| Compound | Theory | Shortest adsorbate-to-substrate Hf–N bond distance [Å] | Shortest adsorbate-surface Hf-Hf bond length [Å] | Shortest adsorbate-to-substrate Cl–Hf bond distance [Å] | Shortest adsorbate-to-substrate N–Hf bond distance [Å] | Longest intra-adsorbate Hf-Cl bond length [Å] | Adsorbate Cl–H bond length [Å] |
|---|---|---|---|---|---|---|---|
| Hf(HCl)(NH)Cl2/HfN(100) with mixed Hf/N termination | rev-vdW-DF2 | 2.11 | 3.03 | 2.69 | 2.16 | 2.91 | 1.37 |